{"compound": "Zr3CoNiIrAl3", "space_group": "P-6", "method": "DFT-r2SCAN", "states at Fermi level with spin-orbit coupling [per eV per atom]": 0.48, "cohesive energy with spin-orbit coupling [eV/atom]": 5.54}